Calculated properties

Within rev-vdW-DF2, NH$_{3}$* on NH-precovered Ru(0001), 5.9 NH nm⁻² (1.02 nm² cell) is found to have a shortest bond from adsorbate N to surface Ru of 2.20 Å and a N-H bond length within the adsorbate of 1.02 Å.